formula  system  method  remark  result
InGaZnO4 (amorphous, quench rate = 3 K/ps)  Zn atom (bonded to 4 O; to 5 O without the defect; 3.54 Å from the defect) at interstitial H (charge -1; as a hydroxyl; nearest metals Ga at 2.4 Å, Zn at 2.6 Å, Ga at 2.6 Å, In at 2.7 Å and In at 2.9 Å)  LAK on r²SCAN geometries  such values missed their lab check; a learned potential made the glass; metals trap two of the electrons, and in HSE06 such forms are almost never as stable as charge +1; includes a lasting rearrangement of the glass  ⁶⁷Zn quadrupole coupling C_Q (eQV_zz/h) 18.5 MHz
amorphous In-Zn oxide (In:Zn = 1:1)  Zn atom (bonded to 4 O; 3.48 Å from the defect) at an O vacancy holding two H (charge 0; as two H on metals; the missing O was bonded to 4 In; nearest metals In at 2.1 Å, In at 2.1 Å, In at 2.3 Å, In at 2.5 Å and In at 3.5 Å)  DFT (r2SCAN)  such values missed their lab check; a learned potential made the glass; includes a lasting rearrangement of the glass  ⁶⁷Zn quadrupole coupling C_Q (eQV_zz/h) 19.8 MHz; asymmetry parameter η of the electric field gradient tensor 0.82
a-In–Ga–Zn–O with cation ratio In:Ga:Zn = 2:1:1  Zn atom (neighbours O at 1.94, 2.04 and 2.06 Å; H at 1.65 Å; nearest metal Zn at 2.82 Å; 1.65 Å from the defect) at an O vacancy holding one H (charge +1; as H on metal; the missing O was bonded to 2 In and 2 Zn; nearest metals Zn at 1.8 Å, Zn at 2.0 Å, In at 2.3 Å, In at 2.6 Å and Ga at 3.4 Å)  DFT (r2SCAN)  such values missed their lab check; a learned potential made the glass  ⁶⁷Zn quadrupole coupling C_Q (eQV_zz/h) -15.4 MHz; asymmetry parameter η of the electric field gradient tensor 0.67
amorphous In-Ga-Zn oxide (In:Ga:Zn = 2:1:2)  Zn atom (bonded to 5 O; 3.77 Å from the defect) at interstitial H (charge +1; as a hydroxyl; nearest metals In at 2.5 Å, Ga at 2.7 Å, In at 2.7 Å, In at 2.9 Å and Ga at 2.9 Å)  DFT (r2SCAN)  such values missed their lab check; a learned potential made the glass  ⁶⁷Zn quadrupole coupling C_Q (eQV_zz/h) 26.4 MHz; asymmetry parameter η of the electric field gradient tensor 0.53
amorphous oxide of Ga and Zn in the atomic ratio 1:2  Zn atom (bonded to 4 O at 1.88 to 1.99 Å), defect-free quenched configuration #2  DFT (r2SCAN)  such values missed their lab check; a learned potential made the glass  ⁶⁷Zn quadrupole coupling C_Q (eQV_zz/h) 26.9 MHz; asymmetry parameter η of the electric field gradient tensor 0.67
amorphous oxide of Ga and Zn in the atomic ratio 1:5  Zn atom (bonded to 3 O and 1 H; to 4 O without the defect; 1.68 Å from the defect) at an O vacancy holding one H (charge +1; as H on metal; the missing O was bonded to 4 Zn; nearest metals Zn at 1.7 Å, Zn at 2.1 Å, Zn at 2.8 Å, Zn at 3.2 Å and Zn at 3.6 Å)  DFT (r2SCAN)  such values missed their lab check; a learned potential made the glass; includes a lasting rearrangement of the glass  ⁶⁷Zn quadrupole coupling C_Q (eQV_zz/h) -5.4 MHz; asymmetry parameter η of the electric field gradient tensor 0.23
amorphous In-Ga-Zn oxide (In:Ga:Zn = 3:1:2)  Zn atom (bonded to 4 O; 3.58 Å from the defect) at interstitial H (charge -1; as H on metal; nearest metals Ga at 1.6 Å, In at 2.2 Å, Zn at 3.2 Å, Zn at 3.3 Å and Zn at 3.3 Å)  HSE06 on r²SCAN geometries  such values missed their lab check; a learned potential made the glass; usually not the lowest form at this charge  ⁶⁷Zn quadrupole coupling C_Q (eQV_zz/h) -28.8 MHz
a-In–Ga–Zn–O with cation ratio In:Ga:Zn = 3:2:1  Zn atom (bonded to 4 O; 3.29 Å from the defect) at interstitial H (charge -1; as a hydroxyl; nearest metals Zn at 2.6 Å, Ga at 2.6 Å, In at 2.8 Å, Ga at 2.9 Å and Zn at 3.3 Å)  LAK on r²SCAN geometries  such values missed their lab check; a learned potential made the glass; metals trap two of the electrons, and in HSE06 such forms are almost never as stable as charge +1; includes a lasting rearrangement of the glass  ⁶⁷Zn quadrupole coupling C_Q (eQV_zz/h) 23.7 MHz
a-In–Ga–Zn–O with cation ratio In:Ga:Zn = 1:1:2  Zn atom (bonded to 4 O; 3.67 Å from the defect) at an O vacancy (charge +2; the missing O was bonded to 1 In and 3 Zn; nearest metals In at 2.1 Å, Zn at 2.3 Å, Zn at 2.5 Å, Zn at 2.8 Å and Ga at 3.4 Å)  HSE06 on r²SCAN geometries  such values missed their lab check; a learned potential made the glass  ⁶⁷Zn quadrupole coupling C_Q (eQV_zz/h) -28.2 MHz
amorphous oxide of In and Zn in the atomic ratio 1:3  Zn atom (bonded to 4 O; 3.87 Å from the defect) at interstitial H (charge -1; as a hydroxyl; nearest metals Zn at 2.6 Å, In at 2.7 Å, In at 2.8 Å, Zn at 2.9 Å and Zn at 2.9 Å)  LAK on r²SCAN geometries  such values missed their lab check; a learned potential made the glass; it may ionize in a larger cell; metals trap two of the electrons, and in HSE06 such forms are almost never as stable as charge +1  ⁶⁷Zn quadrupole coupling C_Q (eQV_zz/h) -25.7 MHz
amorphous In-Ga-Zn oxide (In:Ga:Zn = 2:2:1)  Zn atom (bonded to 5 O at 1.89 to 2.29 Å), defect-free, quenched sample 4  LAK on r²SCAN geometries  such values missed their lab check; a learned potential made the glass; the sign means little, as η is near 1  ⁶⁷Zn quadrupole coupling C_Q (eQV_zz/h) 24.0 MHz
a-In–Ga–Zn–O with cation ratio In:Ga:Zn = 1:3:6  Zn atom (bonded to 5 O; to 4 O without the defect; 3.76 Å from the defect) at interstitial H (charge -1; as H on metal; nearest metals Ga at 1.6 Å, Zn at 1.9 Å, Zn at 2.6 Å, Ga at 2.7 Å and Ga at 3.1 Å)  LAK on r²SCAN geometries  such values missed their lab check; a learned potential made the glass; usually not the lowest form at this charge  ⁶⁷Zn quadrupole coupling C_Q (eQV_zz/h) 24.0 MHz
amorphous In-Ga-Zn oxide (In:Ga:Zn = 1:3:2)  Zn atom (bonded to 4 O at 1.90 to 1.98 Å), defect-free, quenched sample 1  DFT (r2SCAN)  such values missed their lab check; a learned potential made the glass  ⁶⁷Zn quadrupole coupling C_Q (eQV_zz/h) -15.5 MHz; asymmetry parameter η of the electric field gradient tensor 0.43
amorphous In-Ga-Zn oxide (In:Ga:Zn = 5:1:6)  Zn atom (bonded to 4 O; 2.87 Å from the defect) at an O vacancy holding two H (charge +2; as one H on metal and a hydroxyl; the missing O was bonded to 1 In, 1 Ga and 1 Zn; nearest metals Zn at 1.7 Å, Ga at 2.0 Å, In at 2.8 Å, Zn at 3.3 Å and Zn at 3.3 Å)  LAK on r²SCAN geometries  such values missed their lab check; a learned potential made the glass  ⁶⁷Zn quadrupole coupling C_Q (eQV_zz/h) 30.4 MHz
a-In–Ga–Zn–O with cation ratio In:Ga:Zn = 1:1:4  Zn atom (bonded to 4 O; to 5 O without the defect; 3.81 Å from the defect) at interstitial H (charge -1; as a hydroxyl; nearest metals Zn at 2.5 Å, Zn at 2.6 Å, In at 2.7 Å, In at 2.8 Å and Zn at 2.9 Å)  HSE06 on r²SCAN geometries  such values missed their lab check; a learned potential made the glass; it may ionize in a larger cell; metals trap two of the electrons, and in HSE06 such forms are almost never as stable as charge +1; the sign means little, as η is near 1  ⁶⁷Zn quadrupole coupling C_Q (eQV_zz/h) -15.3 MHz
amorphous In-Ga-Zn oxide (In:Ga:Zn = 3:1:1)  Zn atom (bonded to 4 O at 1.92 to 2.00 Å), defect-free, quenched sample 1  DFT (r2SCAN)  such values missed their lab check; a learned potential made the glass; the sign means little, as η is near 1  ⁶⁷Zn quadrupole coupling C_Q (eQV_zz/h) 9.7 MHz; asymmetry parameter η of the electric field gradient tensor 0.95
amorphous oxide of In and Zn in the atomic ratio 5:1  Zn atom (bonded to 4 O; 3.40 Å from the defect) at an O vacancy (charge +2; the missing O was bonded to 4 In and 1 Zn; nearest metals Zn at 2.2 Å, In at 2.5 Å, In at 2.6 Å, In at 2.7 Å and In at 2.8 Å)  LAK on r²SCAN geometries  such values missed their lab check; a learned potential made the glass  ⁶⁷Zn quadrupole coupling C_Q (eQV_zz/h) -23.5 MHz
a-In–Ga–Zn–O with cation ratio In:Ga:Zn = 4:2:3  Zn atom (bonded to 4 O; 3.87 Å from the defect) at interstitial H (charge -1; as H on metal; nearest metals Zn at 1.7 Å, In at 2.0 Å, Ga at 2.5 Å, Zn at 3.0 Å and In at 3.1 Å)  LAK on r²SCAN geometries  such values missed their lab check; a learned potential made the glass; usually not the lowest form at this charge; includes a lasting rearrangement of the glass  ⁶⁷Zn quadrupole coupling C_Q (eQV_zz/h) 22.4 MHz